DFT results

According to PET-OMat-S (machine-learned potential), Hf₂CSi (space group P6₃/mmc, hexagonal) has a lowest ω_opt(Γ) (< 0 if imaginary) of 61.12 1/cm.
According to SevenNet-0 (machine-learned potential), Ca₂WO₅ (space group C2, monoclinic) (remark: doubtful: it relaxed to a cell whose proportions differ from the given one's by over 8%) has a lowest ω_opt(Γ) (< 0 if imaginary) of 134.7 1/cm.